GaAs (F-43m) with S replacing 3.7% of the As atoms (8.1×10²⁰ cm⁻³), periodic charge-neutral doping, pristine r2SCAN lattice constants, SOC not included
functional: TASK on r²SCAN geometries
remark: not checked against measurements; the Fermi level is uncertain; the sampled k-points may miss some valleys
Fermi level above the conduction band edge: 0.825 eV

Si$_{3}$Ge (P-4m2) with a substitutional Bi concentration of 7.5×10²⁰/cm³ (2.08% of Si lattice sites), ordered alloy, periodic array of neutral dopants, site beside 2 Si and 2 Ge, at the undoped r2SCAN lattice, site symmetry mm2, no spin-orbit coupling
functional: HSE06 on r²SCAN geometries
remark: not checked against measurements; another form is close in energy, and other methods may prefer it
Fermi level above the conduction band edge (undoped host with as many electrons in rigid bands): 0.404 eV
density of states at the Fermi level (undoped host with as many electrons in rigid bands): 4.1e+21 per eV per cm³

Sb-substituted SnO$_{2}$ (P42/mnm, Sn-site dopant fraction x = 6.25%, N_Sb = 1.7×10²¹ cm⁻³), periodic charge-neutral doping, pristine r2SCAN lattice constants, SOC not included
functional: LAK on r²SCAN geometries
remark: not checked against measurements
Fermi level above the conduction band edge: 1.505 eV

Ia-3 In$_{2}$O$_{3}$ with 9.5×10²⁰ Sb atoms/cm³ occupying 3.12% of the In positions, ordered neutral dopants, site CN = 6 (O neighbors), undoped-host lattice (r2SCAN), site sym. -3, w/o SOC
functional: LAK on r²SCAN geometries
remark: not checked against measurements; another form is close in energy, and other methods may prefer it; the Fermi level is uncertain
Fermi level above the conduction band edge: 1.650 eV